Compound	System	Theory	Remark	Isotropic ¹¹⁵In hyperfine coupling [MHz]	Principal ¹¹⁵In hyperfine value (smallest in size) [MHz]	Principal ¹¹⁵In hyperfine value (middle in size) [MHz]	Principal ¹¹⁵In hyperfine value (largest in size) [MHz]
amorphous InGaZnO4	In atom (neighbours O at 2.14, 2.16, 2.31 and 2.43 Å; nearest metal Zn at 3.01 Å; 2.47 Å from the defect) with the most spin in its sphere at an O vacancy holding one H (charge 0; as H on metal; the missing O was bonded to 1 In, 1 Ga and 1 Zn; nearest metals Ga at 1.8 Å, Zn at 2.1 Å, In at 2.5 Å, Zn at 2.7 Å and Zn at 3.2 Å)	LAK on r2SCAN geometries	not checked against measurements; a learned potential made the glass; it may ionize in a larger cell; the isotropic part lacks core polarization; this form is never the stable one in HSE06	5957	5893	5895	6083